Simulation summary

| Crystal | Symmetry | Theory | Remark | Formation energy [eV per atom] | observed |
|---|---|---|---|---|---|
| zirconium silicate | No. 125 | DFT (r2SCAN) | - | -3.29 | ZrSiO4 (zircon, I41/amd): formation enthalpy -2033.4 kJ/mol (298 K) |
| ordered Sn₀.₁Si₀.₄Ge₀.₅ | No. 44 | hybrid DFT (HSE06) | - | 0.04 | - |
| ZnBaSi₃ | No. 107 | DFT (r2SCAN) | - | -0.19 | - |
| AlCo2Ni | P4/mmm | DFT (r2SCAN) | - | -0.26 | - |
| WMo₃Ti₂C₃ | No. 156 | DFT-PBEsol | - | -0.41 | - |
| A15 Ta₃Si | - | optB88-vdW | - | -0.20 | Ta3Si (P42/n): formation enthalpy -36.9 kcal/mol (298 K) |
| ordered In₀.₅Al₀.₅Sn | No. 123 | PET-MAD-S 1.6 (machine-learned potential) | - | 0.20 | - |
| Ti₃HfCN₂ | No. 44 | DFT (r2SCAN) | - | -1.42 | - |
| SnCoCd₂ | No. 194 | BLYP | doubtful: it includes the strain energy of another functional's geometry | 0.26 | - |
| ScLaS₂ | No. 160 | AM05 | - | -1.94 | - |
| BaNa₄P₂ | No. 166 | hybrid DFT (HSE06) | - | -0.59 | - |
| Nb2VN3 | Amm2 | DFT (r2SCAN) | - | -1.28 | - |